Calculated properties

NaLuPd6O8 [Pm-3], neutral O interstitial, 32-atom cell, from the pure elements by PBEsol -> defect formation energy 2.42 eV
AlBNP(11-20) [P3m1], 7.9 Å film by LDA -> VBM depth below vacuum 5.38 eV
RhPS [P213] by PBEsol -> energy at which optical absorption first reaches 10 per micrometre 1.909 eV, 589 nm reflectivity 53.40 %, 589 nm refractive index 5.991, extinction coefficient k at 589 nm 1.599, 193 nm refractive index 1.670, extinction coefficient k at 193 nm 2.197
Sn5TeSe5 [P-1], S substituting for Se (site 1 of 3), 1 in 15 by optPBE-vdW (remark: doubtful: it includes the strain energy of another functional's geometry) -> substitution energy -0.12 eV
Ni2AuInSb [P3m1], (11-20) surface, 6.3 Å film by PBEsol -> vacuum work function 4.62 eV
TiAgAl2 [I-4m2], (100) surface, 3.9 Å film by r2SCAN -> vacuum work function 3.87 eV
Hf2TiSiC4 [P3m1] by r2SCAN -> computed direct band gap 1.301 eV
Ba2IrPdIn4(010) [Amm2], 4.5 Å film by HSE06 -> computed bandgap energy 0.00 eV
TiCo3Al2 [Cmmm] by PBEsol -> electronic DOS in a window of about ±0.4 eV centered on the Fermi energy 0.585 states/eV per atom, spin polarisation in the vicinity of the Fermi level 19.31 %, Hill shear modulus 87.32 GPa, VRH Young's modulus 226.7 GPa, highest spin magnetic moment among all atomic sites 0.352 Bohr magnetons, Voigt-Reuss-Hill Poisson ratio ν_VRH 0.298
AgCuAl2S4 [I-42m], In_{Al}, 1 in 8 by r2SCAN -> substitution energy 1.29 eV
Hf2SSe3, Te substituting for Se (site 1 of 3) in a sheet, 1 in 18 by r2SCAN+SOC (remark: doubtful: it includes the strain energy of another functional's geometry) -> substitution energy 0.88 eV
In2S5 [C2/m] by HSE06+D3 -> computed bandgap energy 1.93 eV